| crystal | symmetry | system | functional | result |
|---|---|---|---|---|
| TaWS4 | P-6m2 | +1.5% (0001) biaxial strain | LDA | DOS near E_F (about ±0.2 eV) 0.399 states/eV per atom; elastic strain energy 7.200 meV per atom; average in-plane stress (tensile positive) 4.353 GPa |
| NbZrSi2O8 | I-4m2 | -3% (110) biaxial strain | PET-OMAD-S (machine-learned potential) | cell volume per atom 10.5 A^3/atom |